gas-phase ion-pair formation e⁻ + SiPh(OMe)3 → SiPh(OMe)2⁺ + OCH3⁻ + e⁻ by B2GP-PLYP-D3(BJ)//ωB97X-D3(BJ) (remark: not checked against measurements) → 0 K thermochemical limit for the reaction 9.34 eV
amorphous MoO3 with 4.1 OH per nm² (a model of molybdenum's native oxide) versus amorphous SiO2 with 4.1 OH per nm², initial uptake of HfCl4 after the inhibitor acetic acid (100 Pa; a layer with a one-molecule gap in each cell wherever it stays), precursor at 10 Pa by transition-state theory on HSE06-D3(BJ)//r2SCAN+rVV10 (no better than guessing on published processes) (remark: r2SCAN+rVV10 missed its lab check on sticking probabilities; first steps on ideal surfaces, not a film's selectivity; one patch of a glass that a learned potential made; the slab has a lower form; this approach missed its lab check on selectivity; uptake on SiO2 may be too low; uptake on oxidised Mo is rough) → lg of the uptake rate on surface-oxidised Mo relative to that on SiO₂, at 150 °C 0.1, lg of the uptake rate on surface-oxidised Mo relative to that on SiO₂, at 250 °C 0.4
gaseous PH2(NMe2)⁺, doublet, cation of: (dimethylamino)phosphine by ωB97X-D3(BJ) → Hirshfeld charge on P 0.40 e, Hirshfeld charge of each terminal hydrogen attached directly to the central phosphorus 0.07 e, Hirshfeld group charge q(NMe₂) 0.46 e, Hirshfeld spin population on the P atom 0.35, Hirshfeld ρs per terminal H at the central P 0.04, Hirshfeld α − β electron population of the N(CH₃)₂ fragment 0.56
the gas-phase ion-pair formation e⁻ + Cu(acac)(NCMe) → Cu(NCMe)⁺ + acac⁻ + e⁻, NCMe: acetonitrile, acac: acetylacetonato by PBE0-D3(BJ)//ωB97X-D3(BJ) (remark: not checked against measurements) → 0 K thermochemical limit for the reaction 6.97 eV
A-type La₂O₃, Wᵢ defect, Δμi = 0 for all elements, relative to the elemental phases by r2SCAN with HSE06 band edges (remark: a lower state may be missing; an unsure finite-size correction; not checked against measurements) → formation energy for EF in the middle of the band gap 3.59 eV, preferred defect charge q with the electron chemical potential at mid-gap 4 e
gaseous isopropoxodimethylgallium (GaMe2(OiPr)), O atom (bonded to C and Ga), isolated-molecule calculation by r2SCAN ΔSCF on r2SCAN+rVV10 geometries (remark: its lab check passed, but lacked some of these elements) → binding energy Eb of the oxygen 1s level with respect to the vacuum level on a scale anchored to one measured peak 536.43 eV, O 1s binding energy shift relative to O bonded to 2 H in gas-phase H₂O -3.47 eV, O 1s binding-energy shift excluding final-state relaxation, relative to O coordinated to 2 H in gaseous H₂O -1.00 eV, screening contribution to the O 1s binding energy shift with respect to O bound to 2 H atoms in gaseous H₂O -2.47 eV
hydrogen-passivated silicon (111) surface, reaction GaCl3(g) + H* → GaCl2* + HCl(g) (exchange with a surface group; the two bonds swap partners) at a surface Si atom, A = 1.15 nm² per surface cell by transition-state theory on ωB97M-V//r2SCAN+rVV10 with a CCSD(T) cluster correction (remark: not checked against measurements) → log10 of the rate constant in s⁻¹ from the adsorbed state at 800 °C 5.8, log10 of the rate constant in s⁻¹ from the adsorbed state at 1000 °C 7.0
Si2N2O (space group Cmc21), Sn migration by the interstitial mechanism, path: the lowest for long-range travel along one line, charge 0 by r²SCAN (remark: a rival form or path lies close; not checked against measurements) → energy barrier to migration with the cell volume changed hydrostatically by -1.5% 1.154 eV, energy barrier to migration with the cell volume changed hydrostatically by +1.5% 0.893 eV, diffusion barrier at -2% equibiaxial strain in the (001) plane 1.344 eV, diffusion barrier at +2% equibiaxial strain in the (001) plane 0.796 eV, activation energy for migration with uniaxial stress along [100] giving -1% strain 0.967 eV, activation energy for migration with uniaxial stress along [100] giving +1% strain 1.059 eV
the reaction CH2CH2OH* → CH2CHOH* + H* on Ru(0001) by harmonic transition-state theory on optB88-vdW//rev-vdW-DF2 (remark: the same calculation in rev-vdW-DF2 missed its lab check on barriers) → log10 of the forward rate constant in s⁻¹ at 200 °C 8.3, log10 of the forward rate constant in s⁻¹ at 300 °C 9.1, log10 of the forward rate constant in s⁻¹ at 400 °C 9.7, log10(k_rev/s⁻¹) at 300 °C, per site at unit coverages 5.7
transition state of the gas-phase oxidative addition RhCp + CH4 → RhH(CH3)Cp, step 2 of 2 on the singlet surface by ωB97X-D3(BJ) → absolute frequency of the imaginary mode 694 cm-1, sum of Hirshfeld atomic charges Σq over the fragment from reactant 1 0.07 e
amorphous Ga2O3, Ga atom (bonded to 5 O; 3.98 Å from the defect) at interstitial H (charge -1; as a hydroxyl; nearest metals Ga at 2.4 Å, Ga at 2.4 Å, Ga at 2.8 Å, Ga at 3.2 Å and Ga at 3.4 Å) by r²SCAN (remark: not checked against measurements; a learned potential made the glass; metals trap two of the electrons, and in HSE06 such forms are almost never as stable as charge +1; includes a lasting rearrangement of the glass; without the cell's charged background, about 0.2 eV higher per unit of positive charge; with the core hole its sign may differ) → initial-state Ga 1s binding energy relative to the average for gallium in the defect-free film -0.09 eV, defect-induced initial-state shift in the Ga 1s binding energy of the same atom 0.09 eV
melt-quenched amorphous InGaZnO₄ (quench rate 3 K/ps), O atom (bonded to 2 In and 1 Ga; 3.25 Å from the defect) at an O vacancy holding one H (charge -1; as H on metal; the missing O was bonded to 1 In and 2 Ga; nearest metals Ga at 1.6 Å, In at 1.6 Å, Ga at 2.2 Å, In at 3.1 Å and Ga at 3.6 Å) by LAK on r2SCAN geometries (remark: such values missed their lab check; a learned potential made the glass; metals trap two of the electrons, and in HSE06 such forms are almost never as stable as charge +1) → C_Q (e²qQ/h) of ¹⁷O 4.53 MHz